First-principles data

| formula | system | theory | remark | result |
|---|---|---|---|---|
| near-interfacial V_Si center in a Si₃N₄-on-Si(001) stack | depth in Si = 3.8 Å, relative to interface 1 | TASK | one site in one model; the defect moves or rebonds away from this site; includes a wider rearrangement of the stack; its rebonding leaves an atom further out short of a bond; the same calculation in HSE06 missed its lab check | ε(-1/-2) − E_VBM, Si 0.70 eV |
| O-vacancy defect near the interface between HfSiO₄ and Si(001) | 7.1 Å inside amorphous HfSiO₄ from interface 1 between HfSiO₄ and the upper (001) surface of Si, site with 2 Hf + 1 Si coordination | TASK | one site in one model; one charge is only metastable; a nearby site is lower; a lower state of another sort isn't counted; not converged with the cell's size; a lower structure may be missing; the same calculation in HSE06 missed its lab check | ε(+2/+1) − E_VBM, Si 1.71 eV |
| a Si vacancy near the interface of SiO2 on Si(001) (model 3) | 2.0 Å into the Si from interface 2, at a site bonded to 4 Si | r²SCAN | one site in one model; one charge is only metastable; a nearby site is lower; a lower state of another sort isn't counted; the same calculation in HSE06 missed its lab check | ε(+2/+1) − E_VBM, Si -0.74 eV |
| near-interfacial V_Si center in a Si₄O₅N₂-on-Si(001) stack | 7.7 Å into Si from interface 1, 4-fold Si-coordinated site | HSE | one site in one model; a nearby site is lower; a lower state of another sort isn't counted; a broken-symmetry spin state; this method missed its lab check | ε(+1/0) − E_VBM, Si 0.08 eV; Ec − E(+1/0), Si 1.05 eV; +1/0 CTL referenced to the VBM of amorphous Si₄O₅N₂ 2.60 eV; depth of the (+1/0) defect level below the conduction band edge of amorphous Si₄O₅N₂ 3.41 eV |
| interstitial H in the HfO₂/Si(001) interface region | 0.1 Å into the amorphous HfO2 from interface 2, the lower (001) face of Si against HfO2, bonded to 2 Si at charge +1, bonded to 1 Si at charge -1 | TASK | one site in one model; the same calculation in HSE06 missed its lab check | ε(+1/-1) − E_VBM, Si 0.13 eV |
| near-interfacial V_Si center in a Si₂N₂O-on-Si(001) stack | 3.5 Å into Si from interface 1, 4-fold Si-coordinated site | HISS | one site in one model; a nearby site is lower; a lower state of another sort isn't counted; a broken-symmetry spin state; the same calculation in HSE06 missed its lab check | ε(0/-1) − E_VBM, Si 1.07 eV |